Simulation summary

isolated Co adatom on Cu(111) whose top layer contains Mg at a fraction of 1/4; transition-state theory on PBEsol with r2SCAN+rVV10's prefactor (remark: not checked against measurements; the added element's arrangement is assumed); rate per path of hopping in the easiest direction (25 °C): 0.050 s⁻¹; rate per path of hopping in the easiest direction (100 °C): 33 s⁻¹; rate per path of hopping in the easiest direction (250 °C): 53000 s⁻¹; rate per path of hopping in the easiest direction (400 °C): 3.2e+06 s⁻¹